First-principles data

We ran SCAN on C2 Ca1 O6 Sn1 (R-3) and found that its mean atomic volume is 13 Å³/atom.
When Hf4 Mn1 Ta4 Ti7 (P-43m) is calculated with PBEsol (remark: without LO-TO splitting), the highest-frequency Γ mode without LO–TO splitting is 236 cm-1.
We ran PET-OMAD-S (machine-learned potential) on Cu5Zn4Tl (P4/mmm) (remark: without LO-TO splitting) and found that its highest-frequency Γ mode without LO–TO splitting is 200 cm-1.
We ran HSE06 on Hg1 Mg2 Se2 Te1 (Cm) and found that its mean atomic volume is 29 Å³/atom.
We ran PBEsol on NaSeO4 (P-1) and found that its median optical transition energy E_med is 8.701 eV.
We ran EAM (force field) on Co6 Ta1 Ti5 (Cmmm) and found that its mean atomic volume is 14 Å³/atom.
When B2 CoSi (+1.6% uniaxial strain along [001], other dimensions held) is calculated with rSCAN, the average Fermi velocity is 2.759 10⁵ m/s, the spin polarization ratio near the Fermi energy is -61.26 % and the maximum local spin moment is 0.943 μ_B.
We ran DD-r²SCANH on Cl6 Cs1 Mn1 Y1 (P-31m) and found that its theoretical band gap Eg is 4.8 eV.